DFT results

At the vdW-DF3-opt1 level, a (100)-oriented surface of Ca3Cu4Ga4 (#217) (slab thickness = 11.2 Å) shows an electronic density of states near the Fermi level (within about 0.2 eV) of 0.673 states/eV per atom.